Within r2SCAN, a Mn atom occupying an Al lattice site (Mn_Al) in corundum (alumina) (overall spin moment 4 μB when the defect charge is 0, 5 μB when it is -1) (remark: such values missed their lab check) is found to have an emission FWHM at 0 K for electron capture in charge state 0 of 0.77 eV and a photoluminescence linewidth at 0 K for recombination of a valence-band hole with the defect in charge state -1 of 0.70 eV.